DFT results

With r2SCAN, we obtain for Ga2SiO5 (space group P-1) a volume of 10.0 Å³ per atom.
Calculations on SrV2O4 (space group P21/c) with r²SCAN+U yield a bulk modulus of 174 GPa.
Calculations on KTlIn2TeSe3 (space group P21) (temperature: 300) with r²SCAN+rVV10 yield a lattice thermal conductivity along c at 300 K by the Boltzmann equation in r2SCAN of 0.96 W/(m K).
Calculations on CsDyCdTe3 (space group Cmcm) (temperature: 300) with Boltzmann equation in r²SCAN+rVV10 yield a mean lattice thermal conductivity at 300 K by the Boltzmann equation in r2SCAN of 1.06 W/(m K), a lattice thermal conductivity in its worst direction at 300 K by the Boltzmann equation in r2SCAN of 0.46 W/(m K), a ratio of the best direction's lattice thermal conductivity to the worst's at 300 K by the Boltzmann equation in r2SCAN of 3.44, a mean width of the phonons, as a share of their frequency, in r2SCAN with dispersion forces at 300 K of 2.1 % and a share of the lattice thermal conductivity that is tunnelling between modes in r2SCAN with dispersion forces at 300 K of 7.00 %.
With PBEsol, we obtain for HfSi2 (space group Fddd) a bulk modulus of 147 GPa.
With linear response in r²SCAN, we obtain for MgAgB (space group P-3m1) (spin-orbit: if heavy) an electron-phonon coupling λ of 0.37.
Calculations on Ca3LaIr (space group P4/mmm) (wavelength: 633, thickness: 10) with PBEsol, from the optical spectrum yield a plasma energy of the free electrons of 2.88 eV.
Calculations on NbSiB (space group Cmcm) with r2SCAN yield a volume of 11.8 Å³ per atom.
With r2SCAN, we obtain for CaY3O2N2 (space group C2/m) a shear modulus of 108 GPa and a Young's modulus of 263 GPa.
Calculations on Li2MgSe2 (space group R3m) with r²SCAN+rVV10 yield a formation energy of -1.39 eV per atom.
Calculations on LiC5 (space group Cmmm) (spin-orbit: if heavy) with r2SCAN yield a logarithmic mean energy of the phonons that couple of 92.5 meV, a London penetration depth without defects in r2SCAN, with any correction for spin-orbit coupling of 38 nm, a coherence length without defects in r2SCAN, with any correction for spin-orbit coupling of 1004 nm, a spread of the superconducting gap over the Fermi surface in r2SCAN, with any correction for spin-orbit coupling of 16 % and a product of λ and the phonons' mean square energy in r2SCAN, with any correction for spin-orbit coupling of 6674 meV².
Calculations on pyrite-type manganese ditelluride (space group Pa-3) with r²SCAN+rVV10 yield a net magnetic moment of 0.00 μB per atom.
Calculations on the (210) surface of K3BaMg8Ga3F24 (space group Pm-3m) with r2SCAN (remark: perhaps lowered by a distortion) yield a surface energy of 0.66 J/m².
Calculations on the (103) surface of YCu2Si2 (space group I4/mmm) with r2SCAN yield a surface energy of 1.42 J/m².
With r2SCAN, we obtain for the (10-1) surface plane of CaO2 (calcium peroxide) (space group C2/c) a surface energy of 0.58 J/m².
Calculations on ZnCo2O4 (space group R3m) with r2SCAN yield a volume of 9.6 Å³ per atom.
Calculations on the (11-2) surface plane of YIrO5 (space group C2/c) with r2SCAN yield a surface energy of 0.67 J/m².
With isotropic Eliashberg theory in r²SCAN, we obtain for LiGa2Ge2 (space group I-42d) a superconducting temperature by isotropic Eliashberg theory of 1.3 K.
With r2SCAN, we obtain for Sr21Nd6O26 (space group I4/mmm) a least plasma energy over polarisations of 2.12 eV, a ratio of the second-greatest to the greatest of the three principal plasma energies of 1, a share of sunlight that a flat surface absorbs of 59 %, a transmittance of daylight through a film 200 nm thick of 10 %, a plasmonic quality −ε1/ε2 at 555 nm of 0.00 and a reflectance at 555 nm of 8 %.
Calculations on DyZrNS2 (space group C2/m) with r2SCAN yield a density of 5.64 g/cm³ and an energy above competing phases of 52 meV/atom.
With r²SCAN+rVV10, we obtain for AlSb (aluminum antimonide) (space group P63mc) a density of 4.23 g/cm³, an energy above competing phases of -236 meV/atom and a cohesive energy of 3.51 eV/atom. In experiments on AlSb (F-43m), the cohesive energy is 3.6 eV per atom (enthalpy of atomisation). In experiments on AlSb (sphalerite, F-43m), the density is 4.218 g/cm³.
With r²SCAN, from the optical spectrum, we obtain for TaS (tantalum monosulfide) (space group P-6m2) a plasma energy of the free electrons of 6.95 eV.
With r2SCAN, we obtain for the (11-22) surface of CaCu4Au (space group P-6m2) a surface energy of 1.29 J/m².
Calculations on Han purple (BaCuSi2O6) (space group I4/mmm) with r²SCAN+U yield a formation energy of -2.78 eV per atom.
Calculations on Be2MoO4 (space group Pnma) with r2SCAN yield a net magnetic moment of 0.00 μB per atom.
With HSE06, we obtain for SrLa2Se2S2 (space group I212121) a formation energy of -2.33 eV per atom.
With r2SCAN, we obtain for BeGaAsTe (space group R3m) a net magnetic moment of 0.00 μB per atom.
Calculations on Si3N4 (silicon nitride) (space group P63/m) (temperature: 300) with Boltzmann equation in r²SCAN yield a mean lattice thermal conductivity at 300 K by the Boltzmann equation in r2SCAN of 122.20 W/(m K), a lattice thermal conductivity in r2SCAN at 300 K in the worst direction of 51.31 W/(m K), a ratio of the lattice thermal conductivity in r2SCAN at 300 K in the best direction to that in the worst of 5.1, a mean width of the phonons, as a share of their frequency, in r2SCAN at 300 K of 0.2 % and a share of the lattice thermal conductivity that is tunnelling between modes at 300 K by the Boltzmann equation in r2SCAN of 2.71 %. Measurements on Si3N4 (phase not stated) find a thermal conductivity of 19 W/(m K) (ceramic, hot pressed).
Calculations on SiO2 (silica) (space group Ibam) with DD-RSH-CAM yield a calculated band gap of 10.79 eV. Measurements on SiO2 (phase not stated) find a band gap of 9.0 eV (300 K).
With r²SCANh, we obtain for HgCd2ZnSb4 (space group P21) a calculated least direct gap of 0.74 eV, a density of 7.22 g/cm³ and an energy above competing phases of 37 meV/atom.
With r²SCAN+rVV10, we obtain for Zn4BiSb7 (space group P21) (temperature: 300) a lattice thermal conductivity in its best direction at 300 K by the Boltzmann equation in r2SCAN of 5.36 W/(m K), a mean lattice thermal conductivity with one isotope of each element at 300 K by the Boltzmann equation in r2SCAN of 4.90 W/(m K), a share of the heat-carrying phonons' scattering that is by four-phonon collisions at 300 K by the Boltzmann equation in r2SCAN of 9.1 %, a free path beyond which half of the heat is carried at 300 K by the Boltzmann equation in r2SCAN of 191.4 nm, a lattice thermal conductivity along a at 300 K by the Boltzmann equation in r2SCAN of 5.28 W/(m K) and a lattice thermal conductivity along b at 300 K by the Boltzmann equation in r2SCAN of 4.08 W/(m K).
Calculations on TiTe5 (space group Cmcm) with vdW-DF-cx yield a net magnetic moment of 0.00 μB per atom.